r2SCAN+D3(BJ) run on ZrNiAs [Cmcm], +0.8% biaxial strain in the (001) plane finished: atomic volume = 17 Å^3/atom
GFN1-xTB (tight binding) run on Ge₅Si₂ [No. 160], at 4.5 gigapascals finished: atomic volume = 22 Å^3/atom
EAM (force field) run on Ni8Mg [I4/mmm] finished: atomic volume = 12 Å^3/atom
r2SCAN run on Hf₄AlC₂As [No. 187] finished: atomic volume = 16 Å^3/atom
r2SCAN+D3(BJ) run on HfSn₂S₄Se₂ [No. 12] finished: atomic volume = 24 Å^3/atom
PET-MAD-S 1.6 (machine-learned potential) run on Ba₃Mg₄Zn₂Sb₆ [No. 157], uniaxial strain ε = -1.6% along [11-20] finished: atomic volume = 31 Å^3/atom
PBEsol run on Cd4Sb2Se [I4/mmm] finished: atomic volume = 28 Å^3/atom
HSE06 run on SrNi₂Ga₂ [No. 139] (remark: doubtful: it relaxed to a cell whose proportions differ from the given one's by over 8%) finished: atomic volume = 18 Å^3/atom